Computed values

[r2SCAN+rVV10] KLiCu2Cl4 (space group I222, No. 23): electric field gradient Vzz at K = 0.73 ×10²¹ V/m², asymmetry parameter of the electric field gradient at K = 0.63, abs(CQ) for K = 1.06 MHz, highest ν_NQR(K) = 0.563 MHz, electric field gradient Vzz at Li = -0.025 ×10²¹ V/m², asymmetry parameter of the electric field gradient at Li = 0.51
[r2SCAN meta-GGA] Sr2MgIrGa2 (space group Ibam, No. 72): electric field gradient Vzz at Sr = 3.05 ×10²¹ V/m², asymmetry parameter of the electric field gradient at Sr = 0.65, abs(CQ) for Sr = 22.5 MHz, highest ν_NQR(Sr) = 3.62 MHz, electric field gradient Vzz at Mg = 0.79 ×10²¹ V/m², asymmetry parameter of the electric field gradient at Mg = 0.01
[r2SCAN+rVV10] Cs3RbOCl2 (space group Immm, No. 71): electric field gradient Vzz at Rb = -20.1 ×10²¹ V/m², asymmetry parameter of the electric field gradient at Rb = 0.20, abs(CQ) for Rb = 64.8 MHz, highest ν_NQR(Rb) = 32.6 MHz, electric field gradient Vzz at O = -1.80 ×10²¹ V/m², asymmetry parameter of the electric field gradient at O = 0.15
[r2SCAN meta-GGA] La12Co5Zn (space group Immm, No. 71): electric field gradient Vzz at Zn = 1.68 ×10²¹ V/m², asymmetry parameter of the electric field gradient at Zn = 0.21, abs(CQ) for Zn = 4.96 MHz, highest ν_NQR(Zn) = 1.47 MHz